DFT results

When In6AsSb5 [Pmm2] is calculated with PBEsol+D3(BJ) (remark: doubtful: it includes the strain energy of another functional's geometry), the formation energy from the elements is 0.00 eV per atom.
When MgYAg2 [P4/mmm] is calculated with PET-OMat-S (machine-learned potential), the formation energy from the elements is -0.28 eV per atom.